{"formula": "YInGaN3", "sg": "Imm2", "xc": "PBE", "electron effective mass [m_e]": 0.10}
{"formula": "barium titanium tin oxide Ba₃Ti₂SnO₉", "sg": "Cmmm, orthorhombic", "xc": "PBE+U", "remark": "doubtful", "electron effective mass [m_e]": 1.47}
{"formula": "SrSi6N8", "sg": "Imm2", "case": "-4.5% uniaxial strain along [001]", "xc": "PBEsol", "electron effective mass [m_e]": 1.82}
{"formula": "La2ScInO6", "sg": "Fm-3m", "xc": "PBE", "electron effective mass [m_e]": 0.98}
{"formula": "scandium lutetium oxide ScLuO₃", "sg": "R-3c, rhombohedral", "xc": "PBE", "electron effective mass [m_e]": 0.66}
{"formula": "cubic BaTiO3", "sg": "Pm-3m", "xc": "PBE", "electron effective mass [m_e]": 0.60, "experimental value": "BaTiO3 (P4mm): electron mass = 6.5 m_e"}
{"formula": "aluminum niobium oxide AlNbO₄", "sg": "P-4m2, tetragonal", "case": "under 2 GPa pressure", "xc": "optB88-vdW", "remark": "doubtful", "electron effective mass [m_e]": 0.73}
{"formula": "ordered GeS₀.₂₅Se₀.₂₅Te₀.₅", "case": "ultrathin sheet, +2% in-plane biaxial strain", "xc": "LDA", "electron effective mass [m_e]": 0.19}